First-principles data

PBEsol ΔSCF on r2SCAN geometries run on TiN(001)–amorphous HfO2–TiN(001) junction with O added at an areal density of 5.2 nm⁻², N atom (bonded to 6 Ti at 2.08 to 2.33 Å; 3.0 Å from the defect's centre; 2.1 Å into the electrode from the electrode's outer plane) at O on N's site (4.3 Å into the electrode from the electrode's outer plane) in a stack (remark: atoms' shifts narrowly missed their lab check; one small model of the interface; the stack has a lower, rebuilt form) finished: ΔEB(N 1s) relative to the same atom in the defect-free system = 0.10 eV, initial-state term of ΔEB(N 1s) relative to the same atom in the defect-free model = 0.07 eV, final-state contribution to the N 1s core-level shift relative to the same atom without the defect = 0.03 eV
PBE0-D3(BJ) run on gas-phase reaction PtMe2(PMe3)2 → PtMe2(PMe3) + PMe3 (remark: not checked against measurements) finished: bond-breaking enthalpy at 298 K = 192.2 kJ/mol, ΔS(298 K, 1 bar) for the reaction = 202 J/(mol K)
DFT (PBEsol) run on a perfect crystal of bcc Mo, pulled normal to (114) at 0 K with the lateral lattice held and no shear, in its smallest cell, which allows no slip (remark: not checked against measurements) finished: ideal tensile strength (ITS, max. normal stress) = 42.4 GPa
PBE0-D3(BJ)//ωB97X-D3(BJ) run on pre-reactive complex for gas-phase ligand exchange between TaI5 and AlCl3 to form TaClI4 and AlCl2I, 2S+1 = 1 (remark: not checked against measurements) finished: H(298 K) − ΣH(free reactants, 298 K) = -65.1 kJ/mol
CCSD(T)//ωB97X-D3(BJ) run on the gas-phase dissociative ionization e⁻ + HfCl(OMe)2 → HfCl(OMe)⁺ + OCH3 + 2 e⁻ (remark: not checked against measurements) finished: thermochemical onset at 0 K = 12.00 eV
ωB97M-V//ωB97X-D3(BJ) run on gaseous RhH⁺, cation of: rhodium monohydride finished: ground-state spin multiplicity (2S + 1) = 2
DD-PBE0 on HSE06 geometries run on Si-I, Ga–C defect pair (Ga(Si)–C(i)), charge 0, spin 1/2, about C2v symmetry, nucleus: C with 2 Si at 1.82 Å and 1 Ga at 1.92 Å, part of the defect and with the most spin finished: carbon-13 contact hyperfine coupling = 49.8 MHz, ¹³C anisotropic hyperfine parameter b (A∥ = a + 2b) = 48.3 MHz, N↑ − N↓ in the atom's Voronoi cell = 0.552 electrons
optB88-vdW//rev-vdW-DF2 run on CH4(ads) on RuAl(100) (Al-term., 7.4 CH3/nm² preadsorbed), surface cell area 1.07 nm² (remark: the same calculation in rev-vdW-DF2 missed its lab check on clean surfaces) finished: energy of adsorption (negative = exothermic) = -0.16 eV, coverage-induced change in adsorption energy from the clean surface (positive if weaker) = -0.02 eV
scalar-relativistic Hartree-Fock run on an isolated pair of neutral Sc and Rh atoms, lowest electronic state found, spin-unrestricted (remark: unlike r2SCAN's) finished: number of unpaired electrons (nα − nβ) at r = 0.35 Å = 2, number of unpaired electrons (nα − nβ) at r = 0.45 Å = 2, number of unpaired electrons (nα − nβ) at r = 0.5 Å = 2
RPBE//rev-vdW-DF2 run on reaction Ti(N(CH3)2)2Cl* → Ti(N(CH3)2)Cl* + N(CH3)2* on Si-terminated C54-TiSi2(111) (remark: the top lies below the separated reactants or products) finished: reaction barrier measured from the adsorbed reactant = -0.03 eV
r2SCAN meta-GGA run on interstitial hydrogen near the interface between amorphous HfO2 and the underlying amorphous InGa3Zn2O8, host a-InGa3Zn2O8, depth from interface 1: 4.9 Å, bonded neighbors: 1 O at q = +1, 1 Ga and 1 Zn at q = -1 (remark: one site in one model; one charge is only metastable; its depth differs with its charge; the same calculation in HSE06 missed its lab check) finished: ε(+1/-1) − E_VBM, a-InGa3Zn2O8 = 2.81 eV
optB86b-vdW on r2SCAN geometries run on HfN (Fm-3m), Na migration by the vacancy mechanism, on Hf's site, paired with a vacancy of Hf, rich limits set by the pure elements or spontaneous vacancies, ignoring other compounds (remark: the same calculation in r2SCAN missed its lab check; diffusion in real samples may be far faster) finished: activation energy for diffusion including vacancy formation in the hafnium-rich limit = 5.83 eV, activation energy for diffusion including vacancy formation in the nitrogen-rich limit = 4.18 eV